DFT results

With r²SCAN, we obtain for LiNbO3-type ZnGeO₃ (-0.8% biaxial strain in the (11-20) plane) a median energy of the optical transitions of 10.48 eV, an energy relative to the unstrained cell of 1.806 meV/atom and a mean in-plane stress, positive in tension of -3.379 GPa. With vdW-DF2, we obtain for åkermanite (Ca₂MgSi₂O₇) a median energy of the optical transitions of 10.89 eV.